Calculated properties

Si4O5N2 on Si(001), Si atom (bonded to 1 O at 1.62 Å, 1 H at 1.72 Å and 2 Si at 2.35 to 2.39 Å; 2.7 Å from the defect's centre; 1.0 Å into the Si from the interface) at a regular Si-Si bond with added 2 H (charge +2; 0.6 Å into the Si from the interface) in a stack by hybrid DFT (HSE06) (remark: one small model of the interface) => intrinsic-atomic-orbital (IAO) charge of Si (ground state) 0.79 e